Calculated properties

| crystal | space group | system | functional | remark | result |
|---|---|---|---|---|---|
| Mn$_4$C$_2$PSe | P$\bar{6}$m2 | - | r2SCAN+rVV10 | - | density of states within about 0.2 eV of the Fermi level 0.448 states/eV per atom; spin polarisation near the Fermi level 8.73 %; largest spin moment on one atom 3.059 μB |
| MnTiF$_6$ | Fm$\bar{3}$m | - | PBEsol | doubtful | electron effective mass 2.52 m_e |
| ordered Sn$_{0.4}$Si$_{0.2}$Ge$_{0.4}$ | R3m | - | SevenNet-0 (machine-learned potential) | - | volume 27.7 Å³/atom |
| Ba$_2$Ag$_4$InPb$_3$ | P$\bar{4}$m2 | - | HSE06 | - | density of states within about 0.2 eV of the Fermi level 0.453 states/eV per atom |
| Ga$_2$Al$_2$NAs$_3$ | P$\bar{4}$m2 | +2.25% (001) biaxial strain, out-of-plane dimension fixed | PBEsol | - | median energy of the optical transitions 3.939 eV; energy relative to the unstrained cell 11.19 meV/atom; mean in-plane stress, positive in tension 3.932 GPa |
| MgPbZn2Se4 | I-42m | - | PBEsol | - | lowest optical phonon at the zone centre (negative if imaginary) 41.85 cm⁻¹ |
| PuGa | I4/mmm | +2.25% uniaxial strain along [110] | rMS-RPBEl | - | magnetic moment 2.75 μB/atom |
| Pb$_2$Cu$_2$CoO$_2$S$_2$ | I4/mmm | - | MS0 | doubtful: the cells may be in different spin or electronic states, so their differences needn't come from the stated change | magnetic moment 0.25 μB/atom |
| Mg$_6$TiO$_8$ | Fm$\bar{3}$m | +1% [001] uniaxial strain | r2SCAN | - | lowest optical phonon at the zone centre (negative if imaginary) 190.6 cm⁻¹ |
| Zr$_6$ZnSb$_2$ | P$\bar{6}$2m | - | r2SCAN | - | density of states within about 0.2 eV of the Fermi level 0.538 states/eV per atom |
| C$_{14}$H$_{10}$B$_2$Cl$_4$O$_4$ | P$\bar{1}$ | - | DD-RSH-CAM+SOC | - | theoretical band gap 5.30 eV |
| TaSe$_2$ | P$\bar{6}$m2 | +3% equibiaxial strain in (0001) | rev-vdW-DF2 | - | density of states within about 0.4 eV of the Fermi level 0.710 states/eV per atom; energy relative to the unstrained cell 22.75 meV/atom; mean in-plane stress, positive in tension 5.414 GPa |